Simulation summary

Calculations on MgTiRh4Zn2 (P4/mmm) with DFT (r2SCAN) (remark: metallic, and in good metals electrons carry most of the heat) yield an electronic thermal conductivity κe at 300 K estimated using the Wiedemann-Franz law of 80 W m-1 K-1, a B/G of 2.23, a longitudinal sound velocity vL of 5.62 km s⁻¹, a shear wave velocity of 2.97 km s⁻¹, a Debye-averaged speed of sound of 3.32 km s⁻¹, a characteristic Debye temperature Θ of 412 K and a minimum lattice thermal conductivity of 1.1 W m-1 K-1.
With DFT (r2SCAN), we obtain for ZrPdZn2 (Pmmn, no. 59) an average Bader volume per Zr atom of 14.2 Å³, an average Bader volume per Pd atom of 19.7 Å³ and an average Bader volume per Zn atom of 14.9 Å³.
Calculations on CaSeO3 (P21/c) with r2SCAN+rVV10 yield an EFG tensor eigenvalue Vzz for Ca of 3.43 ×10²¹ V/m², an EFG asymmetry parameter η at the Ca site of 0.39, a magnitude of e²qQ/h at the Ca site of 3.38 MHz, a highest-frequency Ca NQR line of 0.713 MHz, an EFG tensor eigenvalue Vzz for Se of -36.8 ×10²¹ V/m² and an EFG asymmetry parameter η at the Se site of 0.12.
Calculations on Y2MgRh4Sn3 (P-4m2, no. 115) with DFT (r2SCAN) yield a ⟨q_Bader⟩(Y) of 1.79 e, a ⟨q_Bader⟩(Mg) of 1.54 e, a ⟨q_Bader⟩(Rh) of -1.29 e and a ⟨q_Bader⟩(Sn) of 0.02 e.
With DFT (r2SCAN), we obtain for TiFeSi (Pnma, no. 62) a mean combined spin moment of each Fe atom and the polarization it induces of 1.99 μ_B.
Calculations on Ti5Ni6Zn (Immm, no. 71) with DFT (r2SCAN) yield a heat of formation of -0.36 eV atom⁻¹.
With DFT (r2SCAN), we obtain for Sc2Pt4GaGe (Amm2, no. 38) a CIE L* of 76, a colour parameter a* of -1, a color parameter b* of 3 and a CIE 1976 a,b chroma of 3.
Calculations on TiTe5 (Cm, no. 8) with r2SCAN shifted to the HSE06 gap + SOC yield a calculated onset energy in excess of the band gap Eg of 0.21 eV, an optical absorption edge at 10 μm⁻¹ (direct transitions only) of 0.74 eV, a direct optical absorption coefficient α at λ = 589 nm of 62 per μm and a photovoltaic efficiency limit of a 0.5 μm film from direct optical transitions of 2.7 %.